a 3-atom Nb cluster on TiN(111), with a full layer of NH in the places of the next N, lowest heaped or upright form
functional: r2SCAN+rVV10
remark: an idealized termination
minimum Nb-Nb interatomic distance in the cluster: 2.61 Å
min. distance to a surface nitrogen atom: 2.06 Å
Bader net charge on the supported cluster (positive = electron-deficient): 1.85 e
net Hirshfeld spin moment of the cluster: 2.5 μ_B
cluster adhesion energy referenced to the unrelaxed gas-phase cluster in its supported shape (positive means bound): 6.94 eV

6-atom Nb cluster on the hydroxylated α-Al₂O₃(0001) surface (bridging OH density 15.3 nm⁻²), energetically preferred 3D or upright adsorption geometry
functional: r2SCAN+rVV10
remark: may include a change of the surface itself
minimum Nb-Nb interatomic distance in the cluster: 2.30 Å
min. distance to a surface oxygen atom: 2.29 Å
Bader net charge on the supported cluster (positive = electron-deficient): 0.42 e
net Hirshfeld spin moment of the cluster: 1.9 μ_B
cluster adhesion energy referenced to the unrelaxed gas-phase cluster in its supported shape (positive means bound): 3.43 eV